r2SCAN-L run on Fe4Ir (space group I4/m) finished: N(E) within ~0.2 eV of E_F = 0.762 states/eV per atom, spin polarization near the Fermi level = 19.52 %, maximum local spin moment = 2.589 μB
r2SCAN+rVV10 run on MoN2Ta3 (space group P3m1) finished: N(E) within ~0.2 eV of E_F = 0.495 states/eV per atom
SCAN+rVV10 run on beta-MoNi4, uniaxially strained by -1.5% along [110] finished: N(E) within ~0.2 eV of E_F = 0.984 states/eV per atom
MS-B86bl run on BaMn2NdO5 (space group P4/mmm) finished: N(E) within ~0.2 eV of E_F = 0.207 states/eV per atom, spin polarization near the Fermi level = 35.82 %, maximum local spin moment = 3.759 μB
r2SCAN run on WRh2Al (space group P4/mmm) finished: N(E) within ~0.2 eV of E_F = 0.272 states/eV per atom, ⟨v_F⟩ = 6.723 10⁵ m/s
MS-PBEl run on B4VW (space group Pmmm), uniaxially strained by -2% along [100] finished: N(E) within ~0.2 eV of E_F = 0.418 states/eV per atom
MS-PBEl run on InLaPdPt (space group P63mc) finished: N(E) within ~0.2 eV of E_F = 0.512 states/eV per atom
mBEEF run on BPt2 (space group Pnnm), at p = 8 GPa finished: N(E) within ~0.2 eV of E_F = 0.242 states/eV per atom